{"formula": "amorphous In-Ga-Zn oxide (In:Ga:Zn = 1:2:1)", "case": "Ga atom (bonded to 5 O; 2.52 Å from the defect) at interstitial H (charge -1; as a hydroxyl; nearest metals Ga at 2.5 Å, Ga at 2.5 Å, Ga at 2.8 Å, In at 2.8 Å and In at 3.0 Å)", "xc": "r²SCAN", "remark": "not checked against measurements; a learned potential made the glass; it may ionize in a larger cell; metals trap two of the electrons, and in HSE06 such forms are almost never as stable as charge +1; includes a lasting rearrangement of the glass; without the cell's charged background, about 0.2 eV higher per unit of positive charge; with the core hole its sign may differ", "Ga 1s binding energy shift in the initial-state approximation, relative to the Ga mean in the pristine film [eV]": 0.08, "initial-state gallium 1s core-electron binding energy minus that of the same atom without the defect [eV]": 0.16}
{"formula": "Ir", "sg": "No. 225", "case": "cleavage fracture on a (111) plane decorated with Ti_Ir substitutional defects, 1 Ti per 4 primitive in-plane unit cells (planar density 3.91 × 10¹⁴ cm⁻²), electrically neutral cell, fracture plane between layers initially 2.22 Å apart", "xc": "RPBE on rescaled r2SCAN geometries", "remark": "not checked against measurements", "relaxed cleavage energy (sum over both faces) [J/m^2]": 4.42}
{"formula": "C", "sg": "Fd-3m", "case": "Mg on C's site next to Si on C's site, charge -1, spin 1/2, about Cs symmetry, nucleus: C with 4 C at 1.49 to 1.58 Å, 2.2 Å from the atom with the most spin, mean of 2 alike", "xc": "r2SCAN on HSE06 geometries", "atomic spin population (Voronoi partitioning) [electrons]": 0.019}
{"formula": "amorphous oxide with a metal composition of In:Ga:Zn = 1:1:2", "case": "O atom (neighbours Ga at 1.94 Å (which has 4 O), In at 2.10 Å (5 O), In at 2.16 Å (6 O); 1.68 Å from the defect) at an O vacancy (charge +2; the missing O was bonded to 4 In; nearest metals In at 2.3 Å, In at 2.4 Å, In at 2.4 Å, Zn at 2.8 Å and In at 3.3 Å), spectral broadening 1 eV, measured ZnO peak used as the energy calibration standard", "xc": "r2SCAN with a full core hole", "remark": "such values missed their lab check; a learned potential made the glass; includes a lasting rearrangement of the glass", "O K-edge XANES onset energy at σ = 0.25 Mb [eV]": 531.57, "center of mass of the O K-edge XAS spectrum between 528 and 548 eV [eV]": 538.55, "location of the 1st of 3 maxima in the O K-edge absorption cross-section [eV]": 533.2, "photon energy of O K-edge absorption peak 2 of 3 [eV]": 538.2, "position of the 3rd of 3 oxygen K-edge X-ray absorption peaks [eV]": 545.8}
{"formula": "AlN(0001) with 0.75 F per top-layer Al atom", "case": "surface F atom (bonded to H and Al; level with the adsorbate-free surface's top heavy atom) beside intact adsorbed HF, adsorbate coverage of 1.00 per nm²", "xc": "r2SCAN ΔSCF on r2SCAN+rVV10 geometries", "remark": "its lab check passed, but had no case like this; the slab has an unscreened polarization field; partly dissociated, with a bond stretched by over 18%; the slab's own field lowers the top's lines by roughly 0.55 eV against the substrate's; a bond of the surface opens", "F 1s binding energy (referenced to the vacuum level of the adsorbate-free surface, calibrated to one measured line) [eV]": 693.14}
{"formula": "hydroxylated m-ZrO₂(001) with 7.5 bridging OH/nm²", "case": "band of the antisymmetric Si-C stretch of CH3 bonded to Si (mixed with the rock of CH3 bonded to Si; one mode per cell) at the reacting site after the step O-H* + SiMe3(NMe2) → O-SiMe3* + HNMe2, 1.1 nm² surface cell", "xc": "GGA-PBEsol", "remark": "such values missed their lab check in r2SCAN+rVV10; the product may have lower forms", "band position (harmonic approximation) [cm-1]": 663}
{"formula": "C-type (bixbyite) In₂O₃(111) without adsorbates", "case": "Ta atom (in Cl4Ta; bonded to 4 Cl, and to 2 O of the surface) of reacted TaCl5 (split into Cl4Ta (on In and O) and Cl (on In)), adsorbate coverage of 0.56 per nm²", "xc": "r2SCAN ΔSCF on r2SCAN+rVV10 geometries", "remark": "its lab check passed, but had no case like this; its calibration, in a metal, may not carry over; other products may be lower; less sure for a transition metal in a compound", "Ta 4f7/2 binding energy (referenced to the vacuum level of the adsorbate-free surface, calibrated to one measured line) [eV]": 31.46}
{"formula": "AsGa", "case": "vacancy–zinc defect pair (V_{As}–Zn_{Ga}), ground-state configuration in each charge state", "xc": "DD-r2SCAN", "relaxation volume of the defect with charge 0 [Å^3]": -10.0, "(dE_f/dε_∥)_min over orientations, (001) biaxial strain, tension positive, q = 0 [meV/%]": 25, "upper bound over defect orientations of the formation energy change per unit tensile biaxial strain in the (001) plane, defect charge 0 [meV/%]": 111, "minimum ∂E_form/∂ε over orientations, uniaxial tension along [110] with lateral relaxation, charge state 0 [meV/%]": 4, "dE_f/dε for uniaxial stress ∥ [110] (ε > 0 in tension, q = 0, max. over orientations) [meV/%]": 105}
{"formula": "strontium-doped Hf₀.₅Zr₀.₅O₂ in the polar Pca2_1 phase, Sr on 3.12% of cation sites with compensating V_O on 1.56% of O sites", "case": "coherent with the (111) plane of the polar phase at +2% biaxial strain, in its own most stable orientation, one SQS supercell (Zr₁₆Hf₁₅SrO₆₃)", "xc": "r²SCAN", "remark": "not checked against measurements", "minimum pseudocubic lattice parameter [Å]": 5.101, "intermediate pseudocubic lattice constant [Å]": 5.134, "longest cell edge in the pseudocubic setting [Å]": 5.323}
{"formula": "Al₂O₃/GaN(0001) stack", "case": "O atom (bonded to 1 H at 0.99 Å and 2 Al at 1.86 to 1.87 Å; bonded to the added H; 1.3 Å into the amorphous Al2O3 from the interface at the N face (000-1) of GaN) at interstitial H (charge +1; 2.1 Å into the amorphous Al2O3 from the interface at the N face (000-1) of GaN) in a stack", "xc": "PBEsol ΔSCF on HSE06 geometries", "remark": "atoms' shifts narrowly missed their lab check; one small model of the interface; the glass has partly ordered; includes a wider rearrangement of the stack", "XPS binding-energy shift of O 1s from the same atom's defect-free value [eV]": 1.91, "initial-state part of the defect-induced O 1s BE shift (same atom, with vs. without the defect) [eV]": 1.50, "O 1s chemical shift due to final-state effects, relative to the same atom in the defect-free system [eV]": 0.41}
{"formula": "elementary step Al(CH₃)₂(ads) + ZrF₄(ads) → Al(CH₃)₂F(ads) + ZrF₃(ads) on Al-terminated D0_23 ZrAl₃(110)", "xc": "r2SCAN+rVV10//rev-vdW-DF2", "remark": "the same calculation in rev-vdW-DF2 missed its lab check; the saddle has no imaginary mode on a rigid slab", "activation energy Ea (reference: reactants adsorbed separately) [eV]": 0.74}
{"formula": "interstitially incorporated K in amorphous HfAl₂O₅", "case": "defect charge +1, ensemble average over cells", "xc": "RPA on r2SCAN's orbitals", "remark": "not checked against measurements; a learned potential made the glass; the glass settles at the lowest site, which raises the barrier; a lower path may be missing; from 1 of 2 cells", "Em − Em(r2SCAN) for migration 10 Å from the lowest site [eV]": 0.14}
{"formula": "NTa", "sg": "No. 225", "case": "suspended 0.61 nm diameter [100]-oriented nanowire, periodic Ta₆N₆ cell of 12 atoms, current parallel to the wire, at 300 K", "xc": "PBEsol on rescaled r2SCAN geometries", "remark": "not checked against measurements; partly reconstructed from the ideal cut", "Sharvin conductance [G₀]": 4.18, "G_ballistic/A [×10¹⁵ S/m²]": 1.13, "ratio of ballistic conductance per cross-sectional area to that of the bulk": 0.752, "σ/σ_bulk in the constant relaxation time approximation with τ = τ_bulk": 0.636}
{"formula": "SiH₂I₂(a) → SiH₂I(a) + I(a) on Si-terminated Mo₃Si(110) predosed to a coverage of 14.8 F atoms/nm²", "case": "supercell area of 1.35 nm²", "xc": "rev-vdW-DF2", "remark": "this method missed its lab check on clean surfaces' barriers; the surface itself rearranges; the layer rearranges into a lower form than its reference; an adsorbed state may be short-lived; it may split as it lands; the layer has a lower arrangement that the search missed; counts from the reactant's rearranged layer; the top may be too high, as its layer is in a higher form than the reactant's; may include a further rebuilding of the surface; only an estimate, as no saddle converged", "forward barrier Ea,fwd, referenced to the adsorbed reactant [eV]": 2.25}
{"formula": "Ga-Zn-O in the amorphous phase (Ga:Zn at. ratio 1:5)", "case": "O atom (bonded to 4 Zn; 3.24 Å from the defect) at an O vacancy holding two H (charge 0; as two H on metals; the missing O was bonded to 4 Zn; nearest metals Zn at 2.0 Å, Zn at 2.1 Å, Zn at 2.4 Å, Zn at 2.8 Å and Zn at 2.9 Å)", "xc": "LAK on r2SCAN geometries", "remark": "such values missed their lab check; a learned potential made the glass; includes a lasting rearrangement of the glass", "¹⁷O C_Q [MHz]": 2.69}
{"formula": "W/ML-WSe₂ (single adatom) at 1.5% biaxial tension", "xc": "r2SCAN+rVV10", "remark": "this method missed its lab check on metal adatoms; one such structure, met by chance", "adsorption energy from the free atom, once it has entered or rearranged the surface [eV]": -4.193}
{"formula": "In-Ga-O in the amorphous phase (In:Ga at. ratio 1:1)", "case": "O atom (bonded to 2 In and 1 Ga at 1.81 to 2.16 Å), melt-quench model no. 5, without defects", "xc": "r2SCAN with semicore states", "remark": "such values missed their lab check; a learned potential made the glass", "¹⁷O C_Q [MHz]": -4.25}
{"formula": "hydroxylated α-Al₂O₃(0001) surface (15.3 bridging OH nm⁻²)", "case": "reaction O-WCl4* + H2O → O-WCl3(OH)* + HCl (co-reactant's ligand exchange; following O-H* + WCl5 → O-WCl4* + HCl; the grafted W is bonded to one O of the surface), 1.37 nm² supercell", "xc": "RPBE//r2SCAN+rVV10", "remark": "r2SCAN+rVV10 missed its lab check on barriers", "energy barrier measured from the adsorbed state [eV]": 0.68, "ETS relative to separated reactants [eV]": 0.43, "reverse barrier from the adsorbed products [eV]": 0.40, "energetic span of the reaction path, desorption included (largest rise from any state to a later one) [eV]": 0.68}
{"formula": "Si", "case": "chlorine–arsenic defect pair (Clᵢ–As_{Si}), spin-polarized, total moment 1 μB at charge state +1 and 0 μB at charge state 0, not the lowest-energy structure but a metastable one at charge state +1", "xc": "HSE", "remark": "it has rearranged away from the named sites; one charge is never the lowest (negative U); such barriers missed their lab check, and real ones can be far lower", "Marcus barrier for electron capture in charge state +1 [eV]": 0.40, "classical h⁺ capture barrier (CCD curve crossing, q_initial = 0) [eV]": 0.01, "Marcus barrier height for hole trapping at the defect with charge 0 [eV]": 0.01}
{"formula": "clean rhodium (111) surface", "case": "ordered monolayer of the phosphonic acid C11H23O3P (R-PO(OH)2 → RPO3H* + ½ H2, R = undec-10-enyl), packing density 3.22 molecules/nm², 1 per supercell", "xc": "rev-vdW-DF2", "remark": "this kind of calculation missed its lab check; such changes were mostly too negative", "change in work function after coating (Δφ) [eV]": -1.13}
{"formula": "polar orthorhombic (Pca21) ZrO2 with Sn on 6.25% of the cation sites", "case": "(111) film at 0% biaxial strain, one quasi-random Zr30Sn2O64 cell, single domain, axis 1 the long one and 3 along the polarization as counted from fluorite", "xc": "r²SCAN", "remark": "not checked against measurements", "elastic stiffness coefficient c44 (Voigt notation) [GPa]": 85, "elastic stiffness coefficient c55 (Voigt notation) [GPa]": 73, "elastic stiffness coefficient c66 (Voigt notation) [GPa]": 116}
{"formula": "first intermediate in the aqueous cleavage of the Ge-O bond of Ge(GeH3)2(OH)-OGeH3 (a cluster model of germanium's native oxide) by H2O2 (keeping its O-O bond)", "case": "3 further explicit waters, etchant at 1 mol/L, associative path; at this point: adduct", "xc": "B3LYP-D4/C-PCM", "distance between the central Ge and the leaving O [Å]": 1.899}
{"formula": "aqueous cleavage of the Si-Si bond of SiH(OSiH3)(SiH3)-SiH3 (a cluster model of silicon's native oxide) by F⁻ with NH4⁺", "case": "3 extra explicit H2O, preassociated etchant at 1 mol/L, alternative to the lowest path found, direct route, no adduct", "xc": "ωB97M-V/C-PCM//B3LYP-D4", "remark": "this method missed its lab check", "ΔG‡(25 °C, largest rise from reactants or any earlier minimum) [kJ/mol]": 76.3}
{"formula": "Al₃Ni₂", "sg": "No. 164", "case": "vacancy-mediated migration of calcium, occupying the Ni lattice site, associated with a missing Ni atom", "xc": "r²SCAN", "remark": "not checked against measurements; an upper bound; activation energies built on it missed their lab check", "barrier to migration parallel to the (001) plane [eV]": 3.62, "upper bound on the 3D migration barrier [eV]": 3.91, "peak energy of the highest impurity–vacancy exchange step, measured from the most strongly bound impurity–vacancy pair [eV]": 3.20}
{"formula": "amorphous In-Ga-Zn oxide (In:Ga:Zn = 2:1:2)", "case": "O atom (bonded to 2 In and 1 Zn; 2.85 Å from the defect) at an O vacancy with one H 2.2 Å away (charge -1; as H on metal; the missing O was bonded to 2 In and 1 Zn; the metals nearest to the vacant site are Zn at 1.7 Å, In at 2.0 Å, In at 2.4 Å, Zn at 2.9 Å and Ga at 3.5 Å)", "xc": "HSE06 on r2SCAN geometries", "remark": "such values missed their lab check; a learned potential made the glass; metals trap two of the electrons, and in HSE06 such forms are almost never as stable as charge +1", "¹⁷O C_Q [MHz]": 5.31}
{"formula": "amorphous oxide with a metal composition of In:Ga:Zn = 10:1:1", "case": "Zn atom (bonded to 5 O; to 4 O without the defect; 3.89 Å from the defect) at an O vacancy holding two H (charge 0; as two H on metals; the missing O was bonded to 3 In and 1 Ga; nearest metals Ga at 1.8 Å, In at 2.3 Å, In at 2.4 Å, In at 2.5 Å and In at 3.6 Å)", "xc": "LAK on r2SCAN geometries", "remark": "such values missed their lab check; a learned potential made the glass; includes a lasting rearrangement of the glass", "⁶⁷Zn quadrupole coupling C_Q (eQV_zz/h) [MHz]": 18.4}
{"formula": "In-Zn-O in the amorphous phase (In:Zn at. ratio 5:1)", "case": "mean spectrum of 56 random O atoms, no defects, spectrum broadened by 1 eV and calibrated in energy to the experimental ZnO peak", "xc": "r2SCAN with half a core hole", "remark": "not checked against measurements; a learned potential made the glass", "oxygen K-edge photoabsorption cross section at peak 1 of 2 [Mb]": 1.03, "X-ray absorption cross-section σ at the 2nd of 2 O K-edge peaks [Mb]": 0.83}
{"formula": "amorphous In-Ga-Zn oxide (In:Ga:Zn = 5:1:6)", "case": "O atom (bonded to 2 In and 1 Zn; to 3 In and 1 Zn without the defect; 2.76 Å from the defect) at an O vacancy with one H 3.2 Å away (charge -1; as H on metal; the missing O was bonded to 1 In, 1 Ga and 1 Zn; the metals nearest to the vacant site are In at 1.7 Å, In at 2.0 Å, In at 2.3 Å, Zn at 2.3 Å and Zn at 3.7 Å)", "xc": "HSE06 on r2SCAN geometries", "remark": "such values missed their lab check; a learned potential made the glass; the structure isn't a minimum in HSE06; metals trap two of the electrons, and in HSE06 such forms are almost never as stable as charge +1", "¹⁷O C_Q [MHz]": 4.69}
{"formula": "adsorbed CH₃ on Al-terminated Al₃Ta(110) carrying 17.9 pre-adsorbed Ta per nm²", "case": "supercell area of 1.4 nm²", "xc": "optB88-vdW//rev-vdW-DF2", "remark": "the same calculation in rev-vdW-DF2 missed its lab check on clean surfaces", "Ead (negative = bound) [eV]": -3.06, "change in adsorbate binding energy from the clean surface (positive = weakened, negative = strengthened) [eV]": -0.92}
{"formula": "hexagonal La2O3", "sg": "P-3m1", "case": "Co on La's site, net spin 5 μB at charge +3 and 6 μB at charge +2", "xc": "HSE06 + one-dimensional multiphonon theory", "remark": "the same atoms are lower as another defect; may be a broken-symmetry spin state; the spin is unsure; the host also self-traps holes; from an extrapolated curve; such values missed their lab check badly, and real capture can be far faster", "direct multiphonon-emission cross section for valence-band hole capture at 300 K, q = +2 [cm²]": 2.3e-19, "direct multiphonon-emission cross section for valence-band hole capture at 150 K, q = +2 [cm²]": 6.8e-21, "direct multiphonon-emission cross section for valence-band hole capture at 450 K, q = +2 [cm²]": 1.1e-18, "hole capture coefficient Cp at 300 K by direct multiphonon capture, initial charge state +2 [cm³/s]": 1.8e-12, "apparent activation energy Eσ for hole capture at charge +2, from the cross-section near 300 K [eV]": 0.11}
{"formula": "HfO₄Zr", "sg": "No. 7", "case": "nitrogen–aluminum defect pair (N_{O}–Al_{Zr}), polar o-phase, (001) planes stacked Hf/Zr/Hf/Zr, q = -1, spin state S = 1/2, O site with a first shell of 1 Hf + 2 Zr at d_avg = 2.11 Å, local symmetry ~C1", "xc": "HSE", "total spin-up minus spin-down population of the Al atoms [electrons]": 0.00, "total spin-up minus spin-down population of the Hf atoms [electrons]": 0.00, "total spin-up minus spin-down population of the N atoms [electrons]": 0.87, "total spin-up minus spin-down population of the O atoms [electrons]": 0.14, "total spin-up minus spin-down population of the Zr atoms [electrons]": -0.01}
{"formula": "aqueous [Ta(C6H5O3)(OH)4]", "case": "distorted octahedral, singlet, ligand bound by 1 carbonyl O and 1 phenolic O; ligand, in any protonation state: maltolate", "xc": "ωB97M-V/SMD//B3LYP-D4 with no outer waters", "HOMO energy [eV]": -8.760, "orbital energy of the possibly diffuse LUMO [eV]": 0.206, "implicit-solvent free energy of solvation [kJ/mol]": -102.4, "electric dipole moment [D]": 12.62}